PET-OMAD-S (machine-learned potential) predicts that fcc platinum has a ΔE vs. HCP of -57.99 meV per atom. WC gives Co (cobalt) (space group #227) (remark: doubtful: it includes the strain energy of another functional's geometry) a ΔE vs. HCP of 234.4 meV per atom. WC predicts that fcc aluminum (remark: doubtful: it includes the strain energy of another functional's geometry) has a ΔE vs. HCP of -33.55 meV per atom. GFN1-xTB (tight binding) predicts that face-centered cubic titanium has a ΔE vs. HCP of -11.71 meV per atom. PBE+D3(BJ) gives fcc thallium metal (remark: doubtful) a ΔE vs. HCP of 21.05 meV per atom.